First-principles data

## monoclinic HfO2, carbon-for-oxygen substitution next to a silicon-for-hafnium substitution (C_O–Si_Hf), charge -2, at a 4-fold site of O, C1 symmetry, local vibrational mode: the 2nd highest of 2, shared by the defect's Si and C
RPBE at r2SCAN's lattice results
remark: its lab check passed, but had no case like this; may lie within the host's longitudinal optical band
harmonic vibrational frequency: 856 cm^-1